Simulation summary

| Crystal | System | Theory | Remark | Result |
|---|---|---|---|---|
| OH-terminated amorphous SiO₂ (4.1 OH nm⁻²) | reaction C4H11O3Si* + H* → Si(nBu)(OH)3 at a full inhibitor layer of butyltrihydroxysilane (bound by Si(nBu)(OH)3 + H* → SiC4H11O2* + H2O; 2.8 per nm²), surface cell area 1.45 nm² | transition-state theory on HSE06-D3(BJ)//r2SCAN+rVV10 | r2SCAN+rVV10 missed its lab check on layers' densities and losses; a higher saddle may lie on the way; one patch of a glass that a learned potential made; the saddle covers only part of the step; the slab has a lower form | Arrhenius E_a of the forward reaction at 250 °C 1.88 eV; log10 of the forward rate coefficient in s⁻¹ at 250 °C -4.2; log10(k_−1/s⁻¹) for the reverse step at 250 °C 10.4 |
| a-Si₃N₄ with an areal density of 4.3 per nm² for NH₂ and 4.3 per nm² for NH | reaction C5HF6O2* + H* → Hhfac at a full inhibitor layer of hexafluoroacetylacetone (enol) (bound by Hhfac + NH2* → C5HO2F6* + NH3; 1.7 per nm²), surface cell area 1.16 nm² | transition-state theory on rev-vdW-DF2//r2SCAN+rVV10 | r2SCAN+rVV10 missed its lab check on layers' densities and losses; its edge-sharing tetrahedra may be unusually reactive; one patch of a glass that a learned potential made; the slab has a lower form | Arrhenius E_a of the forward reaction at 250 °C 3.51 eV; log10 of the forward rate coefficient in s⁻¹ at 250 °C -20.5; log10(k_−1/s⁻¹) for the reverse step at 250 °C 8.8; Arrhenius-form activation energy for release of the gaseous product from the surface at 250 °C 0.55 eV; log10 of the rate coefficient for desorption of the gaseous product in s⁻¹ at 250 °C 12.3 |
| OH-terminated amorphous Al₂O₃ (7.2 OH nm⁻²) | reaction C3H7O* + H* → iPrOH at a full inhibitor layer of isopropanol (bound by iPrOH + OH* → C3H7O* + H2O; 3.6 per nm²), surface cell area 1.11 nm² | transition-state theory on optB88-vdW//r2SCAN+rVV10 | r2SCAN+rVV10 missed its lab check on layers' densities and losses; one patch of a glass that a learned potential made; the slab has a lower form | Arrhenius E_a of the forward reaction at 250 °C 0.75 eV; log10 of the forward rate coefficient in s⁻¹ at 250 °C 5.4; log10(k_−1/s⁻¹) for the reverse step at 250 °C 9.3; Arrhenius-form activation energy for release of the gaseous product from the surface at 250 °C 1.11 eV; log10 of the rate coefficient for desorption of the gaseous product in s⁻¹ at 250 °C 6.9 |
| OH-terminated amorphous HfO₂ (6.7 OH nm⁻²) | reaction C2H5S* + H* → EtSH at a full inhibitor layer of ethanethiol (bound by EtSH + OH* → C2H5S* + H2O; 3.3 per nm²), surface cell area 1.19 nm² | transition-state theory on optB88-vdW//r2SCAN+rVV10 | r2SCAN+rVV10 missed its lab check on layers' densities and losses; one patch of a glass that a learned potential made; the reference surface relaxed to a lower form | Arrhenius E_a of the forward reaction at 250 °C 0.63 eV; log10 of the forward rate coefficient in s⁻¹ at 250 °C 6.5; log10(k_−1/s⁻¹) for the reverse step at 250 °C 12.4; Arrhenius-form activation energy for release of the gaseous product from the surface at 250 °C 1.44 eV; log10 of the rate coefficient for desorption of the gaseous product in s⁻¹ at 250 °C 3.4 |
| bare Ru(0001) slab | reaction C6H13S* → C6H13* + S* at a full inhibitor layer of hexanethiol (bound by HexSH → C6H13S* + ½ H2; 5.7 per nm²), surface cell area 1.57 nm² | transition-state theory on rev-vdW-DF2//r2SCAN+rVV10 | r2SCAN+rVV10 missed its lab check on layers' densities and losses | Arrhenius E_a of the forward reaction at 250 °C 0.64 eV; log10 of the forward rate coefficient in s⁻¹ at 250 °C 7.0; log10 of the one-way (forward) rate per site in s⁻¹ at 250 °C, with no reverse reaction 7.0 |
| hydroxylated ZrO₂(1̄11) in the monoclinic phase, with 4.5 bridging OH/nm² | reaction C3H9OSi* + H* → C3H10OSi at a full inhibitor layer of (dimethylamino)trimethylsilane (bound by SiMe3(NMe2) + H* → SiC3H9* + C2H7N; 3.0 per nm²), surface cell area 1.33 nm² | transition-state theory on optB88-vdW//r2SCAN+rVV10 | r2SCAN+rVV10 missed its lab check on layers' densities and losses | Arrhenius E_a of the forward reaction at 250 °C 0.40 eV; log10 of the forward rate coefficient in s⁻¹ at 250 °C 8.3; Arrhenius-form activation energy for release of the gaseous product from the surface at 250 °C 1.45 eV; log10 of the rate coefficient for desorption of the gaseous product in s⁻¹ at 250 °C 5.1 |
| bare Cu(111) slab | reaction C2H5* → C2H4 + H* at a full inhibitor layer of iodoethane (bound by EtI → C2H5* + I*; 2.7 per nm²), surface cell area 1.48 nm² | transition-state theory on optB88-vdW//r2SCAN+rVV10 | r2SCAN+rVV10 missed its lab check on layers' densities and losses | Arrhenius E_a of the forward reaction at 250 °C 0.70 eV; log10 of the forward rate coefficient in s⁻¹ at 250 °C 6.1; log10(k_−1/s⁻¹) for the reverse step at 250 °C 8.9 |
| amorphous TiO2 with 4.1 OH per nm² | reaction BuPO3H2* → BuPO3H2 at a full inhibitor layer of butylphosphonic acid (bound by BuPO3H2 + OH* → PC4H10O3* + H2O; 3.4 per nm²), 1.46 nm² cell | transition-state theory on rev-vdW-DF2//r2SCAN+rVV10 | r2SCAN+rVV10 missed its lab check on layers' densities and losses; from a constrained structure, not a true saddle; one patch of a glass that a learned potential made; with estimated vibrations | Arrhenius E_a of the forward reaction at 250 °C 0.08 eV; log10 of the forward rate coefficient in s⁻¹ at 250 °C 12.7 |
| bare W(110) slab | reaction C2F3O* → CF3* + CO* at a full inhibitor layer of CF3COOH (bound by CF3COOH → C2OF3* + O* + ½ H2; 3.4 per nm²), surface cell area 1.48 nm² | transition-state theory on optB88-vdW//r2SCAN+rVV10 | r2SCAN+rVV10 missed its lab check on layers' densities and losses | Arrhenius E_a of the forward reaction at 250 °C 1.79 eV; log10 of the forward rate coefficient in s⁻¹ at 250 °C -4.0; log10 of the one-way (forward) rate per site in s⁻¹ at 250 °C, with no reverse reaction -4.0 |
| bare Mo(110) slab | reaction C4H7O* → C3H7* + CO* at a full inhibitor layer of butanoic acid (bound by nPrCOOH → C4H7O* + O* + ½ H2; 3.9 per nm²), surface cell area 1.54 nm² | transition-state theory on r2SCAN+rVV10 | this method missed its lab check on layers' densities and losses | Arrhenius E_a of the forward reaction at 250 °C 1.39 eV; log10 of the forward pre-exponential factor (in s⁻¹) at 250 °C 13.2; log10 of the forward rate coefficient in s⁻¹ at 250 °C -0.2; log10 of the one-way (forward) rate per site in s⁻¹ at 250 °C, with no reverse reaction -0.2 |